- Mg2ZnC3N6 in C2/m, under 16 GPa pressure: DFT-r2SCAN static ε_r 8.4
- Ca2Co3Pt in R-3m: DFT-r2SCAN calculated density 7.569 g/cm^3, mean distance to the closest neighbouring atom 2.685 Å, a-axis length 5.000 Å, c-axis length 13.74 Å, average Pt-site bond length (12 nearest neighbors) 2.829 Å